Calculated properties

crystal & space group & system & functional & remark & result \\
\hline
K$_2$TaVS$_6$ & P4/mmm & - & DFT (LDA) & doubtful & N(E) within ~0.2 eV of E$_F$ 0.592 states/eV per atom \\
Mg$_6$SnAs & Amm2 & - & rSCAN & - & N(E) within ~0.2 eV of E$_F$ 0.350 states/eV per atom \\
ZrSnS$_4$ & P$\bar{4}$m2 & - & revPBE & doubtful & N(E) within ~0.2 eV of E$_F$ 0.089 states/eV per atom \\
AuIn$_3$PAs$_3$ & Amm2 & fixed GaIn$_3$PAs$_3$ cell & DFT-PBE & - & N(E) within ~0.2 eV of E$_F$ 0.373 states/eV per atom \\
LaCu$_3$Pt$_2$ & P6/mmm & uniaxially strained by -1.6% along [1$\bar{1}$00] & DFT-r2SCAN & - & N(E) within ~0.2 eV of E$_F$ 0.269 states/eV per atom; E$_{strained}$ − E$_{unstrained}$ 2.157 meV atom⁻¹; uniaxial stress σ (positive in tension) -2.291 GPa \\
IrNiCu$_2$ & P4mm & - & RPBE & - & N(E) within ~0.2 eV of E$_F$ 1.049 states/eV per atom; ⟨v$_F$⟩ 2.757 10⁵ m/s \\
Gd$_2$TiN$_3$ & Immm & under biaxial strain of -1% in the (100) plane & DFT-PBEsol & - & N(E) within ~0.2 eV of E$_F$ 0.287 states/eV per atom; spin polarization around the Fermi energy -28.23 %; largest single-site spin moment (m$_{max}$) 6.750 μB; E$_{strained}$ − E$_{unstrained}$ 3.343 meV atom⁻¹; average in-plane stress (σ$_{xx}$ + σ$_{yy}$)/2 (tensile > 0) -4.075 GPa \\
HfNiSi$_2$ & Pmma & P = 3 GPa & DFT-PBE & - & N(E) within ~0.2 eV of E$_F$ 0.444 states/eV per atom \\
FeCo$_3$ & Cmmm & under biaxial strain of -2.4% in the (001) plane & DFT (LDA) & - & N(E) within ~0.2 eV of E$_F$ 1.797 states/eV per atom; ⟨v$_F$⟩ 2.834 10⁵ m/s; spin polarization around the Fermi energy 1.22 %; largest single-site spin moment (m$_{max}$) 0.077 μB \\
ScVC$_2$ & R$\bar{3}$m & under biaxial strain of +2.4% in the (10$\bar{1}$0) plane & RPBE & - & N(E) within ~0.2 eV of E$_F$ 0.223 states/eV per atom; ⟨v$_F$⟩ 4.218 10⁵ m/s \\
Mo$_2$Ru$_3$ & R$\bar{3}$m & under biaxial strain of -2% in the (10$\bar{1}$0) plane & PW91 & - & N(E) within ~0.2 eV of E$_F$ 1.221 states/eV per atom \\
MoGeSi & I4mm & -1.5% uniaxial strain along [001] & DFT-r2SCAN & doubtful & N(E) within ~0.2 eV of E$_F$ 0.077 states/eV per atom \\